compound & case & theory & remark & C_Q (e²qQ/h) of ¹⁷O [MHz] & electric field gradient asymmetry parameter \\
\hline
amorphous indium gallium zinc oxide with an atomic ratio of In:Ga:Zn = 1:2:1 & O atom (bonded to 3 Ga at 1.89 to 1.93 Å), quenched sample no. 5, free of defects & r²SCAN & such values missed their lab check; a learned potential made the glass & 4.64 & 0.61 \\